Simulation summary

Within DFT (r2SCAN), SrAcOsO6 (P-31c) is found to have an Os magnetic moment of 0.46 μB. Ba2GdTaO6 (barium gadolinium tantalum oxide) (Fm-3m, No. 225) was studied in DFT (r2SCAN), where its Gd magnetic moment equals 6.83 μB. intermetallic FeCoPd4 (C2/m, No. 12) was studied in DFT (r2SCAN), where its Fe magnetic moment equals 3.44 μB and its Co magnetic moment equals 2.25 μB. Within DFT (r2SCAN), GdPtP (gadolinium platinum phosphide) (P-6m2, No. 187) is found to have a Gd magnetic moment of 7.09 μB, a Pt magnetic moment of -0.04 μB and a P magnetic moment of -0.04 μB. TiNbVAl (F-43m) was studied in DFT (r2SCAN), where its Ti magnetic moment equals -0.81 μB, its Nb magnetic moment equals -0.38 μB and its V magnetic moment equals 2.10 μB. Ni2Ti3V(PO4)6 (P1) was studied in r2SCAN+U, where its V magnetic moment equals -1.51 μB. Within r2SCAN+U, Na2UPuBr8 (sodium uranium plutonium bromide) (P2/m, No. 10) is found to have a U magnetic moment of 2.75 μB and a Pu magnetic moment of 4.81 μB. Ti2Co (I4/mmm) was studied in DFT (r2SCAN), where its Ti magnetic moment equals -0.19 μB and its Co magnetic moment equals 1.27 μB.